Calculated properties

At the r2SCAN level, PdCuAu3 [Cm, monoclinic] (remark: doubtful) shows an energy of mixing from PdCu4 and PdAu4 in the I4/m structure of -5.604 meV/atom.